Computed values

HSE06 run on GaN, iron-on-gallium substitution neighboring an indium-on-gallium substitution, charge 0, spin 5/2, about Cs symmetry, nucleus: Ga with 4 N at 1.94 to 1.96 Å, 3.19 Å from the atom with the most spin, mean of 2 alike (remark: the isotropic part lacks core polarization) finished: isotropic ⁶⁹Ga hyperfine coupling a = 6.12 MHz, axial ⁶⁹Ga hyperfine coupling b (A∥ = a + 2b) = 0.96 MHz
r2SCAN on HSE06 geometries run on monoclinic Ga₂O₃, sulfur-on-oxygen substitution neighboring a zinc-on-gallium substitution, charge 0, spin 1/2, on the Ga site with 4 O at a mean 1.84 Å and the O site with 3 Ga at a mean 1.91 Å, about Cs symmetry, nucleus: Ga with 5 O at 1.94 to 2.12 Å and 1 S at 2.32 Å, 2.32 Å from the atom with the most spin, mean of 2 alike (remark: this charge is never the stable one; the isotropic part lacks core polarization; in a test radical the isotropic part was over 25% off the all-electron value) finished: isotropic ⁶⁹Ga hyperfine coupling a = -54.0 MHz, axial ⁶⁹Ga hyperfine coupling b (A∥ = a + 2b) = -1.14 MHz